DFT results

HfCu2 (P6/mmm, hexagonal), Au_Cu center, site fraction 1/24 | r²SCAN | substitution energy: -0.55 eV
NbAuAl (P63/mmc), neutral Au vacancy, 36-atom cell | r²SCAN | mean outward shift of the defect site's first shell of neighbours: -0.193 Å | largest shift of a host atom: 0.195 Å
Zr3NbCu2 (P4/mmm, tetragonal), Sc_Nb center, site fraction 1/4 | HSE06 (remark: doubtful: it includes the strain energy of another functional's geometry) | substitution energy: -0.33 eV
Y5PdAl4 (P4/mmm, tetragonal) | vdW-DF2 (remark: doubtful: it includes the strain energy of another functional's geometry) | formation energy: -0.53 eV per atom
Ca2Zn2SiGe (P-6m2, hexagonal) | r²SCAN | calculated band gap: 0.00 eV
(0001)-oriented Co3Ni surface (P63/mmc, hexagonal), 7.9 Å thick | HISS (remark: doubtful: it includes the strain energy of another functional's geometry) | surface energy: 0.71 J/m²
MoPt6Pd (P4/mmm, tetragonal), Cu_Pt center (next to 4 Pd and 8 Pt), site fraction 1/24 | GGA-PBEsol | substitution energy: 0.21 eV
InGa5Te4S2 (Cm, monoclinic), atomically thin sheet, 3L | rVV10 (remark: doubtful) | ionization potential: 5.32 eV
MoRuAl4 (Cmmm, orthorhombic) | r²SCAN | density of states within about 0.2 eV of the Fermi level: 0.863 states/eV per atom
Ag2HfCl6 (P-31m, trigonal) | LDA | mean electronic relative permittivity: 3.716 | long-wavelength refractive index (mean over directions): 1.928 | birefringence (extraordinary less ordinary index): -0.285
ordered InP0.625As0.375 (P3m1, trigonal), In_P^0 center (site 1 of 5), 48-atom supercell | HSE06 (remark: doubtful: the moment doesn't fit the electron count, so bands are partly filled on this k-mesh) | calculated gap between filled and empty levels: 0.000 eV | net spin moment of the cell: 1 μB | largest spin moment on one atom: 0.134 μB
TaNb8 (I4/mmm, tetragonal) | GGA-PBEsol | elastic constant C33: 266.3 GPa | elastic constant C44: 20.84 GPa | Poisson's ratio (Hill average): 0.414 | longitudinal speed of sound in a polycrystal: 4.857 km/s | transverse speed of sound in a polycrystal: 1.861 km/s | elastic Debye temperature: 241.9 K
(010)-oriented Li3SbNi2O6 surface (C2/m, monoclinic), 13.4 Å thick | HISS | largest spin moment on one atom: 1.757 μB
In4N3As (Pmm2, orthorhombic), Si_In center (next to 2 N), site fraction 1/16 | r²SCAN | substitution energy: -0.60 eV
NbMo2Pt4Al4 (Cm, monoclinic), V_Pt^0 center (next to 2 Al, 2 Mo, 2 Nb and 6 Pt), supercell size: 33 atoms, reference: pure elements | HSE06 (remark: doubtful: it includes the strain energy of another functional's geometry) | formation energy: 2.72 eV
SrIr2As2 (I4/mmm), (100) surface, 6.1 Å film | TM | work function: 4.14 eV